Calculated properties

## Ba<sub>2</sub>IrSnN [No. 123]
r2SCAN+rVV10 results
Ba 5p orbital occupancy per atom: 6.0
normalized first moment of the occupied Ba 5p projected density of states about E<sub>F</sub>: -13.44 eV
Ir 5d orbital occupancy per atom: 7.6
normalized first moment of the occupied Ir 5d projected density of states about E<sub>F</sub>: -2.46 eV
Sn 5s orbital occupancy per atom: 1.8
normalized first moment of the occupied Sn 5s projected density of states about E<sub>F</sub>: -6.70 eV

## ScAu<sub>4</sub>In [No. 12]
r2SCAN meta-GGA results
Sc 3d orbital occupancy per atom: 1.9
normalized first moment of the occupied Sc 3d projected density of states about E<sub>F</sub>: -2.75 eV
Au 5d orbital occupancy per atom: 9.6
normalized first moment of the occupied Au 5d projected density of states about E<sub>F</sub>: -4.80 eV
In 5s orbital occupancy per atom: 1.4
normalized first moment of the occupied In 5s projected density of states about E<sub>F</sub>: -5.83 eV

## Mo2FeB2 [P4/mbm]
r2SCAN meta-GGA results
Mo 4d orbital occupancy per atom: 5.2
normalized first moment of the occupied Mo 4d projected density of states about E<sub>F</sub>: -3.69 eV
Fe 3d orbital occupancy per atom: 6.6
normalized first moment of the occupied Fe 3d projected density of states about E<sub>F</sub>: -3.29 eV
B 2p orbital occupancy per atom: 2.5
normalized first moment of the occupied B 2p projected density of states about E<sub>F</sub>: -4.85 eV

## Ac<sub>3</sub>Mg<sub>2</sub>TaO<sub>9</sub> [No. 164]
r2SCAN meta-GGA results
Ac 6d orbital occupancy per atom: 1.1
centroid of the occupied Ac 6d PDOS (E<sub>VBM</sub> = 0): -2.65 eV
Ac 5f orbital occupancy per atom: 0.4
centroid of the occupied Ac 5f PDOS (E<sub>VBM</sub> = 0): -2.20 eV
Ta 5d orbital occupancy per atom: 2.3
centroid of the occupied Ta 5d PDOS (E<sub>VBM</sub> = 0): -4.20 eV